Formula & Symmetry & System & Functional & Remark & Result \\
\hline
RuMoW$_2$ & Fm$\bar{3}$m, cubic & - & r2SCAN & without LO-TO splitting & highest-frequency Γ mode without LO–TO splitting 228 1/cm \\
CsInSe2 & C2/c & - & PET-OMAD-S (machine-learned potential) & - & volume 36 Å³/atom \\
Sr3BAsO3 & P63/mmc & - & SOGGA & - & average ε$_∞$ 5.155; n$_{avg}$ (long-wavelength limit, mean over directions) 2.271; birefringence (n$_e$ − n$_o$) -0.105 \\
ordered FrCl$_{0.25}$Br$_{0.75}$ & Pm$\bar{3}$m, cubic & - & r2SCAN & - & enthalpy of formation -2.1 eV/atom \\
TiNiSi & P63mc & - & r2SCAN & - & electronic DOS in a window of about ±0.2 eV centered on the Fermi energy 0.294 states/eV per atom \\
ilmenite LN & - & under +3% shear between [1$\bar{1}$00] and [11$\bar{2}$0] & HISS & - & lowest zone-center optical phonon frequency (negative if imaginary) 157.6 1/cm \\
RhMoHfTa & P4mm, tetragonal & - & HSE06 & doubtful & average Fermi velocity 3.650 10⁵ m/s \\
TiW$_4$NbC$_6$ & P$\bar{6}$m2, hexagonal & - & PET-OMat-S (machine-learned potential) & without LO-TO splitting & highest-frequency Γ mode without LO–TO splitting 737 1/cm \\
BaHfAs2O8 & P-3 & - & DD-r2SCANH+SOC & - & calculated band gap 8.0 eV \\
W$_5$Nb$_3$ & Im$\bar{3}$m, cubic & - & r2SCAN & - & volume 17 Å³/atom \\
Ga$_3$In$_2$As$_4$P & I$\bar{4}$m2, tetragonal & - & HSE06 & - & calculated band gap 1.0 eV \\
AlGa$_2$AuSc$_3$Ge$_2$ & Amm2, orthorhombic & - & PBEsol & - & calculated band gap 0.0 eV \\